First-principles data

Mg3Zn4S5Se2 (space group R3m) by PBEsol+D3 => ΔEf -1.08 eV per atom
W2Mo2Ge3Si5 (space group P4mm) by r²SCAN => density of electronic states g(E) within roughly 0.4 eV on either side of the Fermi level 0.132 states/eV per atom
As2Cu2Zr (space group P-3m1) by HSE06 (remark: without LO-TO splitting) => top zone-centre optical mode 225 1/cm
Bi3O2S4Y (space group Cm) by r²SCAN => hole effective mass mh* harmonically averaged over directions 0.816 mₑ, maximum phonon frequency at Γ (simulation cell) 479.4 1/cm